First-principles data

| formula | space group | system | functional | remark | shortest Cl nearest-neighbour distance [Å] | longest Cl bond length in the first coordination shell [Å] |
|---|---|---|---|---|---|---|
| K₄HClBr₂ | P2/m, #10 | - | r2SCAN | - | 3.127 | 3.127 |
| CsRbHOCl | P1, #1 | +1.5% biaxial strain in the (001) plane | r2SCAN | doubtful | 2.949 | 2.949 |
| PbN₃Cl | P2₁/m, #11 | - | r2SCAN | - | 2.941 | 3.528 |